CsRbBi3 [Fmmm], on the lattice of CsKBi3 / DFT-PBEsol / density of states within about 0.2 eV of the Fermi energy 0.260 states/eV per atom
TiZrSi [I4/mmm] / BLYP / density of states within about 0.2 eV of the Fermi energy 0.953 states/eV per atom
Sr4Au3Sb [I4/mmm], -1% biaxial strain in the (001) plane / mTASK / density of states within about 0.2 eV of the Fermi energy 0.474 states/eV per atom
ScMnSb2 [P-3m1] / DFT-PBEsol / density of states within about 0.2 eV of the Fermi energy 0.686 states/eV per atom / mean Fermi velocity ⟨v_F⟩ 3.433 10⁵ m/s / degree of spin polarisation around E_F -4.09 % / polycrystalline shear modulus in the Voigt-Reuss-Hill approximation 41.17 GPa / modulus of elasticity (Hill average) 103.8 GPa / C11 115.2 GPa